First-principles data

reconstructed F-terminated amorphous Al2O3, recoil ejection of O from the surface, outward normal impulse on the oxygen atom, bound to the surface via 3 aluminum neighbors and recessed 1.41 Å from the highest atom, recoil energy 12.66 eV, one trajectory in a 1.11 nm² cell at 0 K by r2SCAN molecular dynamics (remark: a learned potential made the glass) => pull-back force on O at 4.42 fs 4.32 eV/Å, pull-back force on O at 9.28 fs 7.31 eV/Å, pull-back force on O at 14.21 fs 7.13 eV/Å, pull-back force on O at 22.33 fs 1.65 eV/Å, pull-back force on O at 32.73 fs 1.26 eV/Å, pull-back force on O at 44.97 fs 0.70 eV/Å
(0001) surface of ruthenium, initially bare, with 1.3 oxygen atoms added per square nanometer, recoil ejection of O from the surface, PKA: outermost O with 3 O–Ru bonds to the surface, E_PKA = 6.549 eV, direction: outward normal, cell: 0.76 nm², temperature: 0 K, one trajectory by r2SCAN molecular dynamics => pull-back force on O at 6.28 fs 4.35 eV/Å, pull-back force on O at 14.01 fs 4.43 eV/Å, pull-back force on O at 25.23 fs 1.63 eV/Å, pull-back force on O at 38.55 fs 0.78 eV/Å, pull-back force on O at 59.55 fs 0.50 eV/Å
amorphous HfO2 with 6.7 OH per nm², recoil ejection of O from the surface, kick along the outward normal to the O atom, which has 3 O-Hf bonds to the surface and lies 3.17 Å below the highest atom, 1.19 nm² cell at 0 K, one trajectory after a recoil of 12.65 eV by r2SCAN molecular dynamics (remark: a learned potential made the glass) => pull-back force on O at 4.44 fs 4.43 eV/Å, pull-back force on O at 9.31 fs 5.58 eV/Å, pull-back force on O at 14.03 fs 4.80 eV/Å, pull-back force on O at 20.72 fs 2.25 eV/Å, pull-back force on O at 28.37 fs 1.42 eV/Å, pull-back force on O at 35.28 fs 0.90 eV/Å
bare anatase TiO2(001), recoil ejection of O from the surface, outward normal impulse on the oxygen atom, bound to the surface via 2 titanium neighbors and recessed 0.01 Å from the highest atom, recoil energy 10.17 eV, one trajectory in a 1.28 nm² cell at 0 K by r2SCAN molecular dynamics => pull-back force on O at 59.25 fs 0.57 eV/Å, pull-back force on O at 73.99 fs 0.18 eV/Å